DFT results

crystal  symmetry  method  remark  result
BiLu<sub>4</sub>SbS<sub>4</sub>  P4/mmm  PBEsol  -  wavenumber of the lowest-lying optical phonon at the Brillouin zone centre (negative if imaginary) -29.25 1/cm
Bi2WO6  C2/m  r²SCAN  doubtful  hole effective mass (harmonic mean over directions) 1.986 m0